First-principles data

formula & space group & functional & result \\
\hline
orthorhombic BaBr2 & Pnma & r2SCAN+rVV10 & average Bader volume of Ba 27.0 Å^3; average Bader volume of Br 36.8 Å^3 \\
Ba2CaTaO6 & C2/m & r2SCAN meta-GGA & average Bader volume of Ba 23.4 Å^3; average Bader volume of Ca 10.9 Å^3; average Bader volume of Ta 8.8 Å^3; average Bader volume of O 14.5 Å^3 \\
RbPb$_{2}$YCl$_{8}$ & P2/m & r2SCAN+rVV10 & average Bader volume of Rb 27.0 Å^3; average Bader volume of Pb 25.2 Å^3; average Bader volume of Y 14.1 Å^3; average Bader volume of Cl 34.8 Å^3 \\
BaPt$_{4}$In$_{4}$ & P4$_{2}$/nmc & r2SCAN meta-GGA & average Bader volume of Ba 27.2 Å^3; average Bader volume of Pt 25.9 Å^3; average Bader volume of In 18.6 Å^3 \\
CdSO₄ (cadmium(II) sulfate) & Cmcm & r2SCAN meta-GGA & average Bader volume of Cd 14.3 Å^3; average Bader volume of S 3.6 Å^3; average Bader volume of O 15.0 Å^3 \\
Ti$_{2}$FeB$_{2}$ & P4/mbm & r2SCAN meta-GGA & average Bader volume of Ti 8.6 Å^3; average Bader volume of Fe 12.8 Å^3; average Bader volume of B 10.6 Å^3 \\
USc₃Li₄S₈ & #166 & r2SCAN meta-GGA & average Bader volume of Li 3.8 Å^3; average Bader volume of Sc 10.3 Å^3; average Bader volume of U 19.4 Å^3; average Bader volume of S 29.4 Å^3 \\
Cu$_{2}$HgGeTe$_{3}$S & Cm & r2SCAN+rVV10 & average Bader volume of Cu 16.1 Å^3; average Bader volume of Hg 27.4 Å^3; average Bader volume of Ge 19.2 Å^3; average Bader volume of Te 34.4 Å^3; average Bader volume of S 24.8 Å^3 \\
TiNi$_{3}$Zn$_{2}$ & P$\bar{3}$m1 & r2SCAN meta-GGA & average Bader volume of Ti 9.3 Å^3; average Bader volume of Ni 13.2 Å^3; average Bader volume of Zn 11.7 Å^3 \\
Cu3MoCl9 & Cc & r2SCAN+rVV10 & average Bader volume of Cu 14.4 Å^3; average Bader volume of Mo 12.0 Å^3; average Bader volume of Cl 28.3 Å^3 \\
Ti$_{8}$FeSi$_{2}$ & Immm & r2SCAN meta-GGA & average Bader volume of Ti 12.4 Å^3; average Bader volume of Fe 21.9 Å^3; average Bader volume of Si 24.3 Å^3 \\
ScPd & Pnma & r2SCAN meta-GGA & average Bader volume of Sc 11.4 Å^3; average Bader volume of Pd 25.6 Å^3 \\
La$_{2}$AuGa & Amm2 & r2SCAN meta-GGA & average Bader volume of La 25.3 Å^3; average Bader volume of Au 32.6 Å^3; average Bader volume of Ga 28.6 Å^3 \\
K$_{2}$CaP$_{2}$O$_{7}$ & P2$_{1}$/c & r2SCAN meta-GGA & average Bader volume of K 19.5 Å^3; average Bader volume of Ca 11.8 Å^3; average Bader volume of P 2.9 Å^3; average Bader volume of O 16.9 Å^3 \\
Ca5Sn3Br & C2/m & r2SCAN meta-GGA & average Bader volume of Ca 16.0 Å^3; average Bader volume of Sn 51.9 Å^3; average Bader volume of Br 32.6 Å^3 \\
Sc$_{8}$Se$_{3}$S$_{4}$ & C2/m & r2SCAN meta-GGA & average Bader volume of Sc 13.2 Å^3; average Bader volume of Se 29.0 Å^3; average Bader volume of S 25.8 Å^3 \\